First-principles data

sillenite Bi₁₂SiO₂₀ by HSE06 with spin-orbit coupling where it matters, over all directions => CBM effective mass 0.94 m_0; vs measured: electron mass = 14 m_e (photocarrier kinetic response)
mercury cadmium oxide HgCd₅O₆ (C2/m) by r²SCANh => atomic volume 13.1 Å³ per atom
Mg4GeSi (R-3m) by r²SCAN+rVV10 => calculated band gap Eg 0.39 eV
intermetallic Ca₃Ag₃Zn₈ (Immm) by r²SCAN+rVV10 => ΔHf -0.25 eV atom⁻¹
intermetallic Pt₃Cu₂ (I4/mmm), spin polarization neglected by r2SCAN => ΔHf -0.13 eV atom⁻¹
strontium magnesium tungsten oxide Sr₂MgWO₆ (P2₁/c), (111) face by r2SCAN => surface energy 1.32 J/m^2
Zr₈C₄O₃ (C2/m), Al interstitial defect (Alᵢ) by r2SCAN => net spin moment change of the simulation cell after inserting one aluminum atom 0.00 μ_B
intermetallic SmNbRu₂ (P4/mmm) by r2SCAN (remark: 4f moments left out) => maximum atomic magnetic moment μ_max 0.12 μ_B, volume magnetization μ0M 0.03 T, magnitude of the spin polarization at the Fermi level 37 %
SrNi5As3 (Cmcm) by r2SCAN => ΔHf -0.56 eV atom⁻¹
intermetallic Pr₁₂Ni₆Cd (Im3̄) by r²SCAN+rVV10 => ΔHf -0.20 eV atom⁻¹
barium bismuth oxide Ba₃Bi₂O₈ (R3̄m) by DD-RSH-CAM with spin-orbit coupling => calculated DD-RSH-CAM direct–fundamental gap difference Eg,dir − Eg 0.00 eV
Ag₂Ga₂TeSe₃ (001) surface (C2) by band alignment (HSE06, as a correction to r²SCAN+rVV10) => energy difference EC − E(H⁺/H₂) at pH 7 (HSE06, vacuum scale) -0.36 eV, HSE06 driving force for water oxidation at pH 7 0.50 eV, minimum HSE06 band-edge margin of the lowest-energy surface for straddling the water redox potentials at neutral pH -0.36 eV
columbite-type ZrTi₂O₆ by r2SCAN => ρ_calc 4.95 g cm⁻³, formation energy with respect to competing phases 0 meV/atom, E_coh 7.03 eV atom⁻¹; vs measured: density = 4.77 g/cm³ (srilankite)
intermetallic TiTaMo (310) surface (C2/m) by r2SCAN => surface energy 2.55 J/m^2
aluminum hafnium nitride AlHf₃N₂ (P6₃/mmc), face: (0 0 1) by r2SCAN => surface energy of the most stable (001) termination 1.96 J/m^2, Φ_(001) (most stable termination) 4.01 eV
gallium aluminum nitride GaAlN₂ (Pna2₁) by HSE06 => HSE06 conduction-band complexity factor 1, me* (HSE06, lightest direction) 0.27 m_0, me* (HSE06, heaviest direction) 0.29 m_0, minimum vertical separation between the two lowest conduction bands near the CBM (HSE06) 2.2 eV, assured Fermi surface complexity factor for electrons from HSE06 1, assured conduction-band density of states effective mass at the HSE06 level 0.27 m_0
Ca16N8ClF7 (P-1) by HSE06 => ΔHf -1.99 eV atom⁻¹
K₂ZnGeTe₄ (I4̄2m) by HSE06 => calculated Eg^dir 1.29 eV, calculated energy gap including spin-orbit interaction 0.88 eV
Y6Bi17CrO36 (P1) by r²SCANh => calculated Eg^dir 3.13 eV, ρ_calc 7.72 g cm⁻³, formation energy with respect to competing phases 101 meV/atom
cesium potassium zinc oxide Cs₂K₄Zn₂O₅ (C2/m) by r2SCAN => ΔHf -1.43 eV atom⁻¹
ZnSb₄(NH₃)₆S₇ (001) surface (P1̄) by r²SCAN+rVV10 (remark: from the mean of two faces 0.8 eV apart) => E_vac − E_VBM (semilocal DFT) 5.48 eV, semilocal electron affinity χ = E_vac − EC 3.43 eV
calcium magnesium arsenide Ca₂Mg₂As₃ (C2/m) by r2SCAN => net magnetization 0.00 μ_B/atom
tin tungsten oxide Sn₅W₈O₂₂ (P6₃/m) by HSE06 => calculated band gap Eg 2.42 eV
intermetallic CoGaSn (F4̄3m), Ne interstitial defect (Neᵢ) by r2SCAN => Eb of one added Ne atom -2.91 eV, volume change on inserting one Ne atom 13.5 Å3, net spin moment change of the simulation cell after inserting one neon atom 0.00 μ_B
RbSr2BiO5 (Pnma), neutral Bi vacancy, Bi-rich by r2SCAN => E_f 6.68 eV
barium ruthenium antimonide BaRu₂Sb₂ (I4/mmm), neutral Ru vacancy (V_Ru), Ru-rich chemical potentials by r²SCAN+rVV10 => E_f 0.15 eV
Y₆Se₅S (C2/m) by r2SCAN => modulus of rigidity (G) 42 GPa, modulus of elasticity in tension 107 GPa
C₅H₄O₃N₂S₂ (P1̄) by HSE06 => calculated Eg^dir 3.27 eV
thorium nickel silicide ThNi₅Si₃ (Cmcm) by r2SCAN => ΔHf -0.69 eV atom⁻¹
indium aluminum arsenide In₃AlAs₄ (P4̄3m) by r²SCAN+rVV10 => calculated Eg^dir 0.75 eV
scandium indium sulfide ScIn₃S₆ (I4₁/amd), (001) face by r2SCAN => surface energy 0.22 J/m^2
gallium vanadium oxide GaVO₄ (I4̄) by r2SCAN => net magnetization 0.00 μ_B/atom